Simulation summary

Formula, Space group, Case, Functional, Remark, Result, expt.
chalcopyrite BeSiAs2, -, "(110) surface, 3.8 Å thick film", WC, doubtful: it includes the strain energy of another functional's geometry, surface energy 0.8 J/m², -
Pt2 S3 Se5 Sn2, -, atomically thin sheet, PBE, -, lattice constant a 3.750 Å; lattice constant b 12.89 Å; mean distance to the nearest neighbour 2.515 Å; height between the outermost atoms 3.300 Å; mean distance from Sn to its 6 nearest neighbours 2.679 Å, -
Bi1 S3 Sb1, R3m, "atomically thin sheet, 2-layer stack", PBE+D3(BJ), doubtful, electron affinity 5.2 eV, -
Ag3 Br1 S1, R3, "Te-on-S substitution (Te_S), sublattice concentration 1/7", LAK, doubtful: it includes the strain energy of another functional's geometry, substitution energy 0.3 eV, -
Bi1 In1 Se3, -, atomically thin sheet, PBE, -, electron affinity 5.1 eV, -
Ni, -, "(001) surface, 5.2 Å thick film", WC, -, magnetic moment 0.7 μB per atom, -
trigonal Te, P3_121, "(0001) surface, 11.9 Å thick film", PBE+D3(BJ), -, electron affinity 5.3 eV, Te (P3121): electron affinity 4.6 eV
HfSSe, P3m1, "sheet, 5 layers", PET-MAD-S 1.6+D3(BJ) (machine-learned potential), -, cleavage energy 0.4 J/m², -
cubic diamond (C), -, -, B3PW91, -, theoretical band gap 5.9 eV, "band gap 5.5 eV (diamond, bulk)"
As1 Bi2 Ga2 In2 Sb1, R3m, -, r²SCAN, -, density of states within about 0.4 eV of the Fermi level 0.100 states/eV per atom; energy of mixing from InGaSbBi and InGaAsBi in the R3m structure 5.828 meV/atom, -
β-LiAl, Fd-3m, -, PBEsol, -, density of states within about 0.2 eV of the Fermi level 0.179 states/eV per atom; mean Fermi velocity 5.515 10⁵ m/s, -
Al1 B1 N2, R3m, "(11-20) surface, 5.7 Å thick film", r²SCAN, -, mean distance to the nearest neighbour 1.547 Å; distance between the film's outermost nuclei 4.688 Å; shortest distance between two atoms 1.447 Å, -